Computed values

BaZrAs2O8 (C2/m)
functional: r²SCAN
E_form: -2.4 eV per atom

CuBaAs2 (Cmcm)
functional: GGA-PBEsol
compression modulus: 68 GPa

Cs4ZnP2 (R-3m)
functional: r²SCAN
remark: without LO-TO splitting
ω_max(Γ): 413 cm⁻¹

SnPtIrSc (I-4m2)
functional: GGA-PBEsol
E_form: -0.8 eV per atom